First-principles data

low-density amorphous SiO2, reaction Si-O + HCl → Si-Cl + H-O of one molecule with one Si-O bond, at one 1.64 Å bond picked for a low product, with the attacked Si bonded to 4 O, and the leaving O to 2 Si at an angle of 134° to the bond, at the transition state by r²SCAN+rVV10 (remark: the glass is a bond-switching model) -> distance between the attacked Si and the leaving O 1.88 Å, distance between the attacked Si and the Cl of the molecule 2.43 Å, distance between the attacking molecule's chlorine and the transferring hydrogen 1.89 Å, distance d(O–H) between the leaving and transferred atoms 1.02 Å
amorphous GaZnO_x (Ga/Zn = 1/2), O atom (bonded to 1 Ga and 3 Zn; 2.89 Å from the defect) at interstitial H (charge -1; as H on metal; nearest metals Ga at 1.5 Å, Ga at 2.6 Å, Zn at 2.9 Å, Zn at 3.0 Å and Ga at 3.1 Å) by r²SCAN (remark: such values missed their lab check; a learned potential made the glass; usually not the lowest form at this charge; includes a lasting rearrangement of the glass) -> ¹⁷O quadrupole coupling C_Q (eQV_zz/h) 4.85 MHz, EFG asymmetry parameter η 0.38
product complex of the gas-phase ligand exchange Cu(hfac)(cod) + AlH3 → CuH(cod) + AlH2(hfac), singlet; cod: 1,5-cyclooctadiene, hfac: hexafluoroacetylacetonate by ωB97M-V//ωB97X-D3(BJ) (remark: not checked against measurements) -> enthalpy relative to the separated reactants at 298 K -186.7 kJ/mol
CH3* on Si-terminated tetragonal MoSi2(112) with I* preadsorbed at 5.6 nm⁻², 1.24 nm² cell by r²SCAN+rVV10//rev-vdW-DF2 (remark: the same calculation in rev-vdW-DF2 missed its lab check on clean surfaces; the surface itself rearranges; the search may have missed a lower arrangement of the layer) -> binding energy to the surface (negative if bound) -2.02 eV, change in E_ads with respect to the pristine surface (positive = less strongly bound) 0.78 eV